{"formula": "TaNiSi", "sg": "Pnma", "xc": "r²SCAN", "bulk modulus K [GPa]": 238}
{"formula": "VMnGa2", "sg": "P4/mmm", "xc": "r²SCAN", "V/N [Å³ per atom]": 13.8}
{"formula": "Y₄RuIn", "sg": "F-43m", "xc": "r²SCAN", "enthalpy of formation [eV atom⁻¹]": -0.43}
{"formula": "La₄SbAsS₂", "sg": "P2/m", "xc": "r2SCAN+rVV10", "average Bader volume per La atom [Å^3]": 23.3, "average Bader volume per Sb atom [Å^3]": 40.6, "average Bader volume per As atom [Å^3]": 35.2, "average Bader volume per S atom [Å^3]": 30.0}
{"formula": "Mg14CuZn", "sg": "P-6m2", "xc": "r²SCAN", "CIELAB lightness": 96, "a*": 0.00, "color parameter b*": 0.00, "CIELAB chroma": 0.00}
{"formula": "YMg₂Ag", "sg": "Cmcm", "xc": "r²SCAN", "absorption cross section per unit volume of a small sphere in water from 400 to 700 nm [μm²/μm³]": 25, "absorption cross section per unit volume of a small sphere in water from 700 to 1350 nm [μm²/μm³]": 4.5}
{"formula": "Au2ZnAl", "sg": "Cm", "xc": "r²SCAN", "avg. Im ε_inter for λ from 800 to 2500 nm": 42}
{"formula": "MnCu4Sn", "sg": "F-43m", "xc": "r²SCAN", "shear modulus [GPa]": 63.1, "E-modulus [GPa]": 162, "transverse contraction ratio": 0.29, "volumetric mass density [g/cm^3]": 8.56, "bulk modulus B [GPa]": 126, "universal anisotropy index A^U": 0.08}
{"formula": "Ba6Au3Ge", "sg": "P21/m", "xc": "r²SCAN", "nearest-neighbour Ba–Au distance [Å]": 3.25, "nearest-neighbour Ba–Ge distance [Å]": 3.40}
{"formula": "Am₄Zr₃TiO₁₄", "sg": "R-3m", "xc": "r²SCAN", "effective mass of holes in the a–b plane [mₑ]": 5.2, "effective mass of holes in the c direction [mₑ]": 6.0}
{"formula": "Sm₂ThS₅", "sg": "Pnma", "xc": "r²SCAN", "average Bader volume per Sm atom [Å^3]": 17.8, "average Bader volume per Th atom [Å^3]": 19.6, "average Bader volume per S atom [Å^3]": 25.9}
{"formula": "Ni₂AsSe₂", "sg": "P6₃/mmc", "xc": "r2SCAN+rVV10", "Bader partial charge averaged over Ni sites [e]": 0.30, "Bader partial charge averaged over As sites [e]": -0.01, "Bader partial charge averaged over Se sites [e]": -0.29}
{"formula": "BaAgB₉O₁₅", "sg": "R3c", "xc": "r²SCAN", "enthalpy of formation [eV atom⁻¹]": -2.56}
{"formula": "SnTe₂", "sg": "P6₃mc", "xc": "r2SCAN+rVV10", "R at λ = 450 nm [%]": 38, "R at λ = 550 nm [%]": 43, "R at λ = 633 nm [%]": 46, "R at λ = 650 nm [%]": 49}
{"formula": "NbI2F2", "sg": "Immm", "xc": "r2SCAN+rVV10", "c-axis electron effective mass [mₑ]": 2.8, "effective electron mass in the a direction [mₑ]": 4.9, "effective mass of electrons along the crystallographic b axis [mₑ]": 5.8}
{"formula": "SrGaF₆", "sg": "R-3m", "xc": "r²SCAN", "imaginary part of the interband dielectric function at 0.5 eV": 6.5, "imaginary part of the interband dielectric function at 0.75 eV": 3.9, "imaginary part of the interband dielectric function at 1 eV": 2.5, "imaginary part of the interband dielectric function at 1.25 eV": 1.3, "imaginary part of the interband dielectric function at 1.5 eV": 0.86, "imaginary part of the interband dielectric function at 2 eV": 0.16}